Simulation summary

Compound; Symmetry; Method; Average QTAIM charge of Ag [e]; Average QTAIM charge of In [e]; Average QTAIM charge of Sn [e]
AgIn12Sn6; R-3; r²SCAN; -0.23; 0.07; -0.09